First-principles data

1. K2Te5 (C2/m): PBEsol0 calculated largest gap near EF 1.574 eV, calculated E_gap (HOMO-LUMO) 1.574 eV
2. Ir₂Pt (I4/mmm, No. 139): DFT (PBEsol) mean density of states in a window of roughly ±0.2 eV centred on EF 1.203 states/eV per atom, average vF 4.912 10⁵ m/s
3. HfVGe (P4/nmm, No. 129), (100) facet, 11.0 Å slab: DFT (PBEsol) calculated bandgap 0.00 eV
4. Rh₄Ni₃Ge (I4/mmm, No. 139): DFT (PBEsol) vt (polycrystal) 2.836 km s⁻¹, Debye temperature from elastic wave velocities 409.3 K
5. Nb₂PtGa₃ (P6₃/mmc, No. 194): DFT (PBEsol) formation enthalpy -0.54 eV per atom
6. MgCd₂STe₂ (P3m1, No. 156), (112̄0) facet, 6.6 Å slab: HSEsol calculated bandgap 2.55 eV
7. In₅Sn₆ (C2/m, No. 12): r2SCAN meta-GGA lowest optical-branch frequency at the BZ center (negative for an imaginary mode) 26.85 cm^-1
8. Ga4Al4N7P (Pm), Si substituting for Al (site 1 of 4), 1 in 8: r2SCAN meta-GGA (remark: doubtful) energy of substitution 2.12 eV
9. In₃Se (R3̄m, No. 166), (112̄0) facet, 5.9 Å slab: r2SCAN meta-GGA (remark: doubtful) work function Φ 3.95 eV
10. MgPbBr₄ (P2/m, No. 10): HSE06+D3 me* 0.56 m_e
11. Li₅CrCl₈ (Cmmm, No. 65), neutral missing Li atom (site 2 of 2), 28-atom host supercell: r2SCAN meta-GGA calculated E_gap (HOMO-LUMO) 0.000 eV
12. Li2Sb (P31c): SG4 calculated E_gap (HOMO-LUMO) 0.000 eV
13. Mg₈YAg₄ (C2/m, No. 12), Cd-on-Mg substitution (12-fold site), 1 of 16 replaced: r2SCAN meta-GGA cell length a 11.20 Å, length of lattice vector b 9.760 Å, cell parameter along the c axis 5.626 Å, mean dopant–neighbour distance over the 12 closest atoms 3.061 Å, change in average atomic volume -0.190 %
14. ScRh₂Si₂ (I4/mmm, No. 139): HSE06 hybrid DFT (remark: doubtful: it includes the strain energy of another functional's geometry) formation enthalpy -1.24 eV per atom
15. Hf5Zn (Cmmm), (010) surface, 19.4 Å film: r2SCAN meta-GGA average nearest-neighbor distance ⟨dNN⟩ 3.022 Å, z_max − z_min of the slab's atomic positions 17.13 Å, minimum nearest-neighbour distance 2.958 Å
16. Ni₇Ge₄ (P6̄m2, No. 187), neutral Ni on the Ge site (10-fold site), 33-atom host supercell: HSE06 hybrid DFT mean density of states in a window of roughly ±0.4 eV centred on EF 0.376 states/eV per atom